Formula, Symmetry, System, Theory, Remark, Result
"indium zinc oxide (amorphous, 1 In per 1 Zn)", -, "In atom (bonded to 6 O; 3.24 Å from the defect) at interstitial H (charge -1; as H on metal; nearest metals Zn at 1.6 Å, Zn at 1.8 Å, In at 2.6 Å, In at 2.8 Å and Zn at 3.2 Å)", HSE06 on r2SCAN geometries, "such values missed their lab check, which had only other elements; a learned potential made the glass; usually not the lowest form at this charge; includes a lasting rearrangement of the glass", nuclear quadrupole interaction constant C_Q(¹¹⁵In) 269 MHz
gas-phase reaction SnHBr3 → SnBr3 + H, -, -, a collision-limit estimate on ωB97M(2)//PBE0-D3(BJ), not checked against measurements, log10 of an upper bound on the high-pressure rate constant in s⁻¹ at 200 °C -14.7; log10 of an upper bound on the high-pressure rate constant in s⁻¹ at 300 °C -9.2; log10 of an upper bound on the high-pressure rate constant in s⁻¹ at 400 °C -5.3
polar orthorhombic (space group No. 29) Hf₀.₅Zr₀.₅O₂ co-substituted with Al (12.5% of cation sites) and Ti (6.25% of cation sites) plus compensating O-site vacancies (3.12% of O sites), -, "unstressed, one Hf₁₃Zr₁₃Al₄Ti₂O₆₂ SQS, +P to −P along the lowest unconstrained path located, 32 f.u. switched", HSE06 on r2SCAN+rVV10 geometries, not checked against measurements; a more distorted form of the stress-free polar phase is lower, polarization reversal barrier 12.4 meV per formula unit
peroxide center from intrinsic hole trapping (q = +2) in amorphous indium-gallium-zinc oxide with a metal atom ratio of 3:1:1, -, "on atoms within a few angstroms of one oxygen site at the valence band top, originally bonded to zinc at 1.87 Å, gallium at 1.92 Å and indium at 2.03 Å", r2SCAN, "a learned potential made the glass; not checked against measurements, and a related check on crystals missed; a single hole may be bound too weakly; one site in one model; the holes would rather be in the valence band", effective U parameter (correlation energy) 0.17 eV
c-Si, -, "nearest-neighbor Ge_Si–Zn_Si pair, charge -1, spin 1/2, about Cs symmetry, nucleus: Ge with 3 Si at 2.38 to 2.39 Å and 1 Zn at 2.55 Å, part of the defect and with the most spin", DD-PBE0 on HSE06 geometries, sensitive to the k-mesh, atomic spin population (Voronoi partitioning) 0.264 electrons
"gallium zinc oxide (amorphous, 1 Ga per 2 Zn)", -, "11 non-hydroxyl O atoms (those within 4 Å of the defect) at interstitial H (charge +1; as a hydroxyl; nearest metals Zn at 2.3 Å, Ga at 2.4 Å, Ga at 2.8 Å, Zn at 3.0 Å and Zn at 3.1 Å)", r2SCAN, "not checked against measurements; a learned potential made the glass; includes a lasting rearrangement of the glass; without the cell's charged background, about 0.2 eV higher per unit of positive charge", mean initial-state O 1s core-level shift (CLS) in binding energy vs. the same atoms without the defect 0.07 eV
ordered Sc₀.₁₂₅Al₀.₈₇₅N, No. 8, "point defect As_Al, ordered alloy, Wyckoff position 2a, coordinated by 4 N at an average distance of 1.91 Å", DD-RSH-CAM, a charge may not be stable; a further charge may be stable, minimum stable charge q_min -4 e
MeSO3H adsorbed on α-cristobalite SiO2(101) with 4.9 single silanols per nm², -, "coverage 0.61 per nm², intact", HSE06-D3//r2SCAN+rVV10, the same calculation in r2SCAN+rVV10 missed its lab check, Ead (negative values indicate attraction to the surface) -1.06 eV
hcp Ru(0001) / Al-terminated θ-CuAl2(110) junction, -, "listed bottom to top, common cell with 13:4 surface unit cells, peak strain 0.8%, successive crystals' close-packed directions rotated 14°", r2SCAN, an idealized interface, "d_int between the lower Ru and the upper CuAl₂ 1.98 angstrom; shortest cross-interface Ru-Al distance, bottom Ru to top CuAl₂ 2.35 angstrom; shortest cross-interface Ru-Cu distance, bottom Ru to top CuAl₂ 2.55 angstrom"
HfO₂, -, "knocked-on oxygen atom, monoclinic baddeleyite structure, axes a < b < c, β = 99°, bonded to 4 Hf, 192-atom cell at 0 K, kicked along [-1 0.34 0.28], 20° from pointing at a bonded neighbour, on a line that passes 0.7 Å from the Hf atom 2.0 Å ahead, one trajectory after a recoil of 29.7 eV", r2SCAN molecular dynamics, the pseudopotentials are a few % off in the closest collision, potential energy relative to the perfect crystal at 311.86 fs 14.13 eV; potential energy relative to the perfect crystal at 469.35 fs 11.41 eV; potential energy relative to the perfect crystal at 701.85 fs 8.90 eV
gaseous RhH(CH3O)Cl(CO)2, -, -, ωB97X-D3(BJ), -, magnitude of the dipole moment 3.94 D
gas-phase dissociation InMeBr⁻ → InBr + CH3⁻, -, -, ωB97M-V//ωB97X-D3(BJ), not checked against measurements, D(0 K) 2.75 eV
β-Si₃N₄(0001) with a mixed termination of 6.0 NH₂ nm⁻² and 6.0 NH nm⁻², -, "etch step (*N)2(*NH)Si(CH3) + HF(g) → (*N)2SiF(CH3)···*NH2 (HF adding across the Si-N back bond (to *NH)), simulation box with 1.50 nm² in-plane area", rev-vdW-DF2//r2SCAN+rVV10, not checked against measurements, E_ads = E(surface + reactant) − E(surface) − E(reactant) -0.73 eV; reaction energy from separated reactants to product 0.50 eV; reaction energy at the most favourable site found (product relative to separated reactants) 0.42 eV
amorphous Ga₂O₃, -, "Ga atom (bonded to 4 O; to 5 O without the defect; 2.19 Å from the defect) at an O vacancy holding one H (charge -1; as H on metal; the missing O was bonded to 4 Ga; nearest metals Ga at 1.9 Å, Ga at 2.1 Å, Ga at 2.2 Å, Ga at 2.3 Å and Ga at 3.2 Å)", r2SCAN, "such values missed their lab check; a learned potential made the glass; metals trap two of the electrons, and in HSE06 such forms are almost never as stable as charge +1", ⁷¹Ga quadrupolar coupling constant C_Q 27.3 MHz; electric field gradient asymmetry parameter 0.18
δ-ZnCl₂ (100) slab, -, "reaction Zn(CH3CN)2* + 2 Cl* → Zn vacancy + ZnCl2(CH3CN)2(g) at a top Zn atom (originally bonded to 4 Cl), periodic surface cell, 1.82 nm² in area", ωB97M-V//r2SCAN+rVV10, not checked against measurements; a state may be metastable, desorption energy (E_des) of the etch product 2.36 eV
zero-bias junction of FE Hf₀.₅Zr₀.₅O₂(001) (Pca2_1) with Ti-terminated TiN(111) on both sides, -, "8 cation layers thick, ordered alloy, rock-salt TiN strained to match the film, abrupt interfaces, single domain, polarization referenced to cubic fluorite, 1/6 extra O per outermost cation at the top interface, polarization pointing toward that interface", RPBE on r2SCAN+rVV10 geometries, not checked against measurements; sensitive to spin; the reference film became distorted at an interface, Φn(top interface) − Φn(stoichiometric top interface) 0.32 eV
Ti(CH₃)Cl(a) → TiCl(a) + CH₃(a) on the Si-terminated (111) surface of TiSi₂ with the C54 structure, -, -, harmonic transition-state theory on optB88-vdW//rev-vdW-DF2, the same calculation in rev-vdW-DF2 missed its lab check on barriers, log10 of the forward rate constant in s⁻¹ at 200 °C 11.8; log10 of the forward rate constant in s⁻¹ at 300 °C 11.9; log10 of the forward rate constant in s⁻¹ at 400 °C 12.1; log10 of the backward rate constant in site⁻¹ s⁻¹ at 300 °C and unit coverages 8.9
"F2 adsorbed on Ge(100)-(2×1), with one Cl on each dimer atom", -, "coverage 0.78 per nm², reacted: split into 2 × F (on Ge), 1 F-F bond opened", r2SCAN+rVV10, not checked against measurements; other products may be lower, "ΔE_ads, reactive, from the gas phase (exothermic < 0) -6.53 eV"
reaction Mo(CH2CHCHCH2)3(g) + 8 O2(g) → Mo(s) + CH2CHCHCH2(g) + 8 CO2(g) + 6 H2(g), -, -, optB88-vdW//rev-vdW-DF2, "this method missed its lab check, putting depositions too far uphill", "electronic contribution to the reaction energy -32.26 eV; Gibbs reaction energy at 200 °C, all gases at 1 bar each -36.72 eV; Gibbs reaction energy at 300 °C, all gases at 1 bar each -37.47 eV; Gibbs reaction energy at 400 °C, all gases at 1 bar each -38.24 eV"
"Ru(0001) (bare) versus SiOCH, represented by methylated amorphous SiO₂ with 2.8 Si–CH₃ and 1.4 OH per nm²", -, "initial uptake of (2,4-dimethylpentadienyl)(ethylcyclopentadienyl)ruthenium after the inhibitor 3-hexyne (100 Pa; a layer with a one-molecule gap in each cell wherever it stays), precursor partial pressure 10 Pa", transition-state theory on optB88-vdW//r2SCAN+rVV10 (no better than guessing on published processes), "r2SCAN+rVV10 missed its lab check on sticking probabilities; first steps on ideal surfaces, not a film's selectivity; one patch of a glass that a learned potential made; the limits are for a further step that takes 1 s or no time; the slab may have a lower form; this approach missed its lab check on selectivity; uptake on Ru(0001) is rough; uptake on SiOCH may be too low", "lower limit of the common logarithm of the Ru(0001)-to-SiOCH uptake-rate ratio at 150 °C -5.6; upper bound for the uptake rate on Ru(0001) relative to that on SiOCH, as log10, at 150 °C -4.1"
the reaction IrO(MeCp)* → IrO* + (MeCp)* on Ir(211), -, -, rev-vdW-DF2, this method puts whole depositions too far uphill, ΔE_rxn (species adsorbed separately) -1.04 eV
cubic Y2O3, Ia-3, "Nb on Y's site, on the 8a site with 6 O neighbours at a mean 2.28 Å", r2SCAN with HSE06 band edges, such peaks were too low in GaN, vertical emission energy for radiative hole capture by the +1 state 2.63 eV
gas-phase oxidative addition Ru(cymene) + NH3 → RuH(cymene)(NH2), -, cymene: p-cymene, transition-state theory with Eckart tunneling on r2SCAN-D4//ωB97X-D3(BJ) (ωB97X-V for some structures), "the same calculation in ωB97M-V missed its lab check on rates; needs a change of spin, so may be far slower; may be far slower at low pressure", log10 of the triplet-channel high-pressure limiting rate coefficient in cm³ molecule⁻¹ s⁻¹ at 100 °C -9.8; log10 of the triplet-channel high-pressure limiting rate coefficient in cm³ molecule⁻¹ s⁻¹ at 200 °C -10.5; log10 of the triplet-channel high-pressure limiting rate coefficient in cm³ molecule⁻¹ s⁻¹ at 300 °C -10.9; log10 of the triplet-channel high-pressure limiting rate coefficient in cm³ molecule⁻¹ s⁻¹ at 400 °C -11.2
SrHfO₃ crystallized in a perovskite lattice, -, "coherent (001) layer, biaxial misfit strain um = +3%, Pnma phase", LDA, not checked against measurements, deformation energy vs. the unstressed lattice 125.2 meV per formula unit; average in-plane stress σ_avg (> 0 for tension) 10.1 GPa